Calculated properties

Experimentally, RuSbAs (loellingite, Pnnm) has a density of 8.45 g/cm³ (298 K). At the DFT (r2SCAN) level, RuSbAs (space group Pmn21, no. 31) shows a density ρ of 8.61 g/cm³, an E_hull (compound itself excluded from the hull) of 23 meV atom⁻¹ and a cohesive energy Ec of 4.25 eV atom⁻¹.
According to DFT (LDA), lithium mercury chloride (Li2HgCl4) (space group I-42m, no. 121) has a density ρ of 3.84 g/cm³.